Computed values

Calculations on an O atom (bonded to 1 In, 1 Ga and 2 Zn; 3.73 Å from the defect) at an O vacancy holding one H (charge +1; as H on metal; the missing O was bonded to 2 In and 1 Zn; nearest metals In at 2.1 Å, In at 2.1 Å, Zn at 2.3 Å, Ga at 2.9 Å and Zn at 3.1 Å) in glassy InGaZnO4 with r2SCAN (remark: such values missed their lab check; a learned potential made the glass; the structure isn't a minimum in HSE06) yield a ¹⁷O NMR quadrupolar coupling parameter C_Q of 1.69 MHz and a η_Q of 0.54.